First-principles data

Zr2Si2Te4Se3 (space group P-1)
functional: r2SCAN+rVV10
E_compound − E_competing phases: 37 meV per atom